DFT results

C22H24N6O12Zn2 in P-1; r2SCAN+rVV10; electron mass (at 18° from the normal to the bc plane) 7.6 m_e; electron mass (at 20° from [011]) 18 m_e; electron mass (at 13° from [11−1]) 29 m_e
CsTlCoI4 in P21/m; r2SCAN+U+rVV10; field gradient Vzz (Co) 1.02 ×10²¹ V/m²; field gradient's asymmetry (Co) 0.81; quadrupole coupling size (Co) 10.3 MHz; highest NQR line (Co) 2.06 MHz